Crystal; Case; Functional; Remark; net growth per cycle of nickel at a deposition temperature of 100 °C [atoms/nm²]; net growth per cycle of silicon at a deposition temperature of 100 °C [atoms/nm²]
thermal ALD of NiSi on Ni/Si-terminated NiSi(111) from NiCp2, then SiH4; doses: 10 Pa for 2 s then 100 Pa for 10 s, with 5 s purges; a mean-field microkinetic model on r²SCAN+rVV10//rev-vdW-DF2 (worse than guessing on published processes); "this model missed its lab check; the model has no sink for the precursor's carbon, so any that stays limits growth; no growth of NiSi; that may be false, as this functional puts deposition too far uphill; not yet steady"; 0.00; 0.057